Computed values

Compound, Space group, Case, Theory, Remark, Result
zircon-type ZrSiO4, -, "vacancy-mediated F diffusion on the O sublattice, path: the lowest for long-range travel, charge +1", r2SCAN meta-GGA, not checked against measurements, E_mig 4.09 eV
bare wurtzite ZnO(10-10), -, "Cl atom (bonded to 2 Zn of the surface) of reacted SiMe3Cl (split into C3H9Si (on O) and Cl (on Zn)), coverage 0.75 per nm²", r2SCAN+rVV10, other products may be lower, shortest adsorbate–surface Cl–Zn distance 2.35 Å; distance from Cl to the farthest surface Zn atom bonded to it 2.40 Å; height h above the top non-H atom of the adsorbate-free slab 1.8 Å
C, Fd-3m, "As on C's site next to interstitial C, charge +2, spin 1/2, about Cs symmetry, nucleus: C with 4 C at 1.48 to 1.58 Å, 2.2 Å from the atom with the most spin, mean of 2 alike", r2SCAN on HSE06 geometries, -, integrated spin magnetization in the atom's Voronoi volume 0.019 electrons
"hydroxylated monoclinic HfO2(-111), with 2.3 terminal OH and 2.3 bridging OH per nm²", -, "band of the bend of OH bonded to two Hf (the higher in wavenumber of 2 such; one mode per cell) at the reacting site before the step O-HfCl3* + H2O → O-HfCl2(OH)* + HCl (earlier: HfCl4 binds at O-H and loses Cl as HCl), 1.3 nm² cell", rev-vdW-DF2, such values missed their lab check in r2SCAN+rVV10, ω_harm 763 1/cm
clean (110) surface of tungsten, -, "surface W atom (bonded to 10 W, and to Zn of the adsorbate; level with the adsorbate-free surface's top heavy atom; one of 4 alike) beside the adsorbed product of the step ZnEt* → Zn* + Et* (earlier: ZnEt2 dissociates at its bond to Et), surface coverage 0.88 nm⁻²", r2SCAN+rVV10, the product may have lower forms, length of the shortest tungsten–tungsten bond 2.65 Å; max. W-W bond distance 3.30 Å; W(surface)-Zn(adsorbate) bond distance 2.57 Å
Pbcn ZrO2 (111) slab in vacuum (5 cation layers), -, "Miller indices referred to a 5.0 × 5.6 × 5.2 Å cell, 1 HF adsorbed per 48 Å² surface cell on each side", LDA on r2SCAN+rVV10 geometries, not checked against measurements; the Pbcn crystal isn't quite a minimum; it may have no barrier to the lower form; sensitive to the arrangement of H; only metastable, magnitude of the vacuum-level offset between the two faces 0.53 eV
N on O's site near the interface of SiO2 on the polar faces of GaN, -, "0.7 Å into the amorphous SiO2 from interface 1, the Ga face, (0001), of GaN against SiO2, at a site bonded to 2 Ga + 1 Si", HISS, one site in one model; the same calculation in HSE06 missed its lab check, effective correlation energy U_eff at charge state 0 1.30 eV
surface reaction MoO2Br2_ads → MoO2Br_ads + Br_ads on Mo(110) with 14.3 × 10¹⁴ cm⁻² of preadsorbed Al, -, in-plane cell area 1.12 nm², harmonic transition-state theory on optB88-vdW//rev-vdW-DF2, "the same calculation in rev-vdW-DF2 missed its lab check on clean surfaces' barriers; may be too fast, as any rise to the separated fragments isn't counted", log₁₀ of the surface reaction probability per collision from the gas phase at 300 °C 0.0
HfZrO4, Pc, "interstitial H next to interstitial H, polar orthorhombic phase, Hf and Zr in alternate (001) planes, charge -2, C1 symmetry, local vibrational mode: the 6th highest of 6, shared by the defect's H and H", r2SCAN meta-GGA, -, harmonic vibrational wavenumber 903 1/cm
tantalum carbide (TaC), No. 225, "free-standing 0.63 nm thick (110) film, 4-layer slab at 300 K, current in the [1-10] direction, from site projections within atomic spheres", r2SCAN meta-GGA, -, fraction of the ballistic conductance carried by layer 1 from the top (Ta/C) 32.3 %; fraction of the ballistic conductance carried by layer 2 from the top (Ta/C) 17.7 %
α-Al2O3(0001) hydroxylated to 15.3 bridging OH/nm², -, "reaction O-Al(NMe2)2* + H2O → O-Al(NMe2)(OH)* + HNMe2 (co-reactant's ligand exchange; following O-H* + Al(NMe2)3 → O-Al(NMe2)2* + HNMe2; the grafted Al is bonded to one O and one OH of the surface), in-plane supercell area of 1.37 nm²", r2SCAN+rVV10, -, length of the newly formed Al–O bond in the product 1.74 Å; length of the newly formed H–O bond in the product 0.97 Å
"reconstructed, unterminated β-Si3N4(0001) slab", -, "one impact of a neutral 25 eV He atom, impacting along the normal, with in-plane distances of 1.78 Å from N (0.8 Å below the surface top) and 0.46 Å from Si (1.9 Å below the surface top), at 0 K", r2SCAN molecular dynamics, "not checked against measurements; the pseudopotentials make the closest collision's repulsion too low; one trajectory, not a mean", number of ruptured substrate bonds in the final configuration 0.00
dissociation of adsorbed RhCl(CO)2 into adsorbed Rh(CO)2 and Cl on Cl-precovered Rh(211) (5.6 Cl atoms per nm²), -, in-plane cell area 1.07 nm², optB88-vdW//rev-vdW-DF2, "the same calculation in rev-vdW-DF2 missed its lab check on clean surfaces' barriers; any barrier to entering the layer is left out; no saddle, and the path may rise further", "apparent activation energy along the proposed path, relative to the reactant in the gas phase -2.78 eV"
the reaction Ru(hfac)2(CO)2* → Ru(CF3C(O)CC(CF3)O)(hfac)(CO)2* + H* on Ru(0001) precovered with 3.8 NH per nm², -, "1.59 nm² cell, hfac: hexafluoroacetylacetonate", harmonic transition-state theory on optB88-vdW//rev-vdW-DF2, "the same calculation in rev-vdW-DF2 missed its lab check on clean surfaces' barriers; any barrier to entering the layer is left out; may be too fast, as any rise to the separated fragments isn't counted", "common logarithm of the reaction probability per surface collision from the gas phase at 300 °C, layer blocking not included 0.0"
a free-standing (-111) film of 6 cation layers cut from monoclinic (P21/c) HfO2, -, "2×1 cell, bare, doped with 2 Al for Hf and 1 O vacancy per 87 Å² cell, dopants in the second cation layer", r2SCAN+rVV10, not checked against measurements, "mean change on doping in the bond vectors of cation layer 1, counted from the face near the dopants 0.20 Å; mean change on doping in the bond vectors of cation layer 2, counted from the face near the dopants 0.28 Å; mean change on doping in the bond vectors of cation layer 3, counted from the face near the dopants 0.08 Å; mean change on doping in the bond vectors of cation layer 4, counted from the face near the dopants 0.02 Å; mean change on doping in the bond vectors of cation layer 5, counted from the face near the dopants 0.01 Å; mean change on doping in the bond vectors of cation layer 6, counted from the face near the dopants 0.00 Å"
gaseous MoOCl4, -, name: tetrachlorooxomolybdenum, binary-encounter-Bethe (BEB) theory on G0W0 levels//ωB97X-D3(BJ), not checked against measurements, peak total electron-impact ionisation cross-section 19.2 Å²; position of the maximum in the electron ionisation cross-section 72 eV